Simulation summary

At the rev-vdW-DF2 on r2SCAN+rVV10 geometries level, single Ga atom on free-standing graphene with a C monovacancy (remark: the same calculation in r2SCAN+rVV10 missed its lab check) shows a binding energy at the most stable site, relative to the free atom (positive = bound) of 4.23 eV, a saddle-point energy for passing through, measured from the free-atom limit of -2.54 eV, a ΔE_min (ref. adatom on pristine sheet) of -3.21 eV and an energy at the through-sheet saddle point with respect to an adatom on the defect-free sheet of -1.52 eV.
According to RPBE on r2SCAN+rVV10 geometries, Ru adatom on free-standing O-doped 1H-WS2 monolayer (one upper-face S replaced by O) (remark: the same calculation in r2SCAN+rVV10 missed its lab check) has a binding energy at the most stable site, relative to the free atom (positive = bound) of 1.94 eV, a saddle-point energy for passing through, measured from the free-atom limit of 2.27 eV, a ΔE_min (ref. adatom on pristine sheet) of -0.01 eV and an energy at the through-sheet saddle point with respect to an adatom on the defect-free sheet of 4.20 eV.
According to rev-vdW-DF2 on r2SCAN+rVV10 geometries, single Bi adatom on suspended monolayer 1H (trigonal prismatic) MoS2 with one Mo site occupied by Nb (remark: the same calculation in r2SCAN+rVV10 missed its lab check) has a binding energy at the most stable site, relative to the free atom (positive = bound) of 1.49 eV, a saddle-point energy for passing through, measured from the free-atom limit of 5.93 eV, a ΔE_min (ref. adatom on pristine sheet) of -1.09 eV and an energy at the through-sheet saddle point with respect to an adatom on the defect-free sheet of 6.33 eV.
At the rev-vdW-DF2 on r2SCAN+rVV10 geometries level, a single Pt adatom on free-standing pristine monolayer 1H-MoS2 under 2% biaxial tensile strain (remark: the same calculation in r2SCAN+rVV10 missed its lab check) shows a binding energy at the most stable site, relative to the free atom (positive = bound) of 3.23 eV and a saddle-point energy for passing through, measured from the free-atom limit of 0.02 eV.
At the r2SCAN+rVV10 level, Ru (single atom) / free-standing pristine 1L 1H-WSe2 (remark: this method missed its lab check) shows a binding energy at the most stable site, relative to the free atom (positive = bound) of 2.18 eV, a saddle-point energy for passing through, measured from the free-atom limit of -0.58 eV, an energy at the most stable site relative to bulk Ru of 4.50 eV and a ΔE_TS for passing through the sheet (ref. bulk Ru) of 6.09 eV.
At the PBEsol on rescaled r2SCAN geometries level, a pair of C atoms occupying interstitial sites in copper (space group #225) (108-site supercell) (remark: not checked against measurements) shows a binding energy of the lowest-energy configuration found (positive = attractive) of 0.119 eV.
According to RPBE on r2SCAN+rVV10 geometries, single Li atom on suspended graphene with a hexavacancy (one C6 ring missing) whose 6 rim atoms are each saturated with one F (remark: the same calculation in r2SCAN+rVV10 missed its lab check) has a binding energy at the most stable site, relative to the free atom (positive = bound) of 2.49 eV and a ΔE_min (ref. adatom on pristine sheet) of -1.46 eV.
According to r2SCAN+rVV10, Cs/1H-MoSe2 free-standing monolayer with one Se2 double vacancy, both Se atoms of a column removed (one Cs atom) (remark: this method missed its lab check) has a binding energy at the most stable site, relative to the free atom (positive = bound) of 2.97 eV, a saddle-point energy for passing through, measured from the free-atom limit of 2.42 eV, an energy at the most stable site relative to bulk Cs of -2.19 eV, a ΔE_TS for passing through the sheet (ref. bulk Cs) of 3.20 eV, a ΔE_min (ref. adatom on pristine sheet) of -1.14 eV and an energy at the through-sheet saddle point with respect to an adatom on the defect-free sheet of 4.26 eV.
At the RPBE on r2SCAN+rVV10 geometries level, one gallium atom on an unsupported 1T-PtS2 monolayer with two sulfur vacancies, one on each side, at the closest possible distance (remark: the same calculation in r2SCAN+rVV10 missed its lab check; the empty opening is metastable) shows a binding energy at the most stable site, relative to the free atom (positive = bound) of 2.33 eV, a saddle-point energy for passing through, measured from the free-atom limit of -1.16 eV, a ΔE_min (ref. adatom on pristine sheet) of -1.07 eV and an energy at the through-sheet saddle point with respect to an adatom on the defect-free sheet of 0.10 eV.
According to rev-vdW-DF2 on r2SCAN+rVV10 geometries, one palladium atom on an unsupported 1T-SnS2 monolayer with two sulfur vacancies, one on each side, at the closest possible distance (remark: the same calculation in r2SCAN+rVV10 missed its lab check) has a binding energy at the most stable site, relative to the free atom (positive = bound) of 4.29 eV, a saddle-point energy for passing through, measured from the free-atom limit of -2.87 eV, a ΔE_min (ref. adatom on pristine sheet) of -0.96 eV and an energy at the through-sheet saddle point with respect to an adatom on the defect-free sheet of 0.46 eV.
At the r²SCAN level, the N-N pair (interstitial N) in Ir (space group Fm-3m) (108-site supercell, 3.26 Å apart, sharing no host neighbours, each N beside 4 Ir) (remark: not checked against measurements; the interaction reaches far, so further shells and periodic images may matter) shows a pair binding energy (positive when binding is favorable) of 0.323 eV.
According to RPBE on rev-vdW-DF2 geometries, lone lithium atom on a free-standing one-layer 1H-NbS2 membrane with one missing S atom in the top face (remark: the same calculation in r2SCAN+rVV10 missed its lab check) has a binding energy at the most stable site, relative to the free atom (positive = bound) of 3.24 eV, a saddle-point energy for passing through, measured from the free-atom limit of -0.18 eV, a ΔE_min (ref. adatom on pristine sheet) of 0.19 eV and an energy at the through-sheet saddle point with respect to an adatom on the defect-free sheet of 3.25 eV.
According to rev-vdW-DF2 on r2SCAN+rVV10 geometries, a single W atom on free-standing graphene with an O-doped divacancy (4 rim C atoms replaced by O) (remark: the same calculation in r2SCAN+rVV10 missed its lab check; a lower state that displaces an atom of the sheet isn't counted) has a binding energy at the most stable site, relative to the free atom (positive = bound) of 4.08 eV and a ΔE_min (ref. adatom on pristine sheet) of -3.41 eV.
According to RPBE on rescaled r2SCAN geometries, the substitutional Al-Al pair on Ru sites in ruthenium metal (space group #194) (96-site supercell, 2.79 Å apart, on lattice sites 2.71 Å apart, sharing 4 host neighbours) (remark: the same calculation in r2SCAN missed its lab check on indium's pairs in Cu and Ag; the interaction reaches far, so further shells and periodic images may matter; may not be converged with the k-mesh) has a pair binding energy (positive when binding is favorable) of -0.054 eV.
At the RPBE on rev-vdW-DF2 geometries level, Pb (single atom) / free-standing pristine 1L 1H-NbS2 (remark: the same calculation in r2SCAN+rVV10 missed its lab check) shows a binding energy at the most stable site, relative to the free atom (positive = bound) of 3.34 eV and a saddle-point energy for passing through, measured from the free-atom limit of 2.52 eV.
According to rev-vdW-DF2 on r2SCAN+rVV10 geometries, In adatom on free-standing graphene with a hexavacancy (one six-membered ring missing) whose 6 rim atoms are replaced by N (remark: the same calculation in r2SCAN+rVV10 missed its lab check) has a binding energy at the most stable site, relative to the free atom (positive = bound) of 3.91 eV, a saddle-point energy for passing through, measured from the free-atom limit of -3.61 eV, a ΔE_min (ref. adatom on pristine sheet) of -2.97 eV and an energy at the through-sheet saddle point with respect to an adatom on the defect-free sheet of -2.67 eV.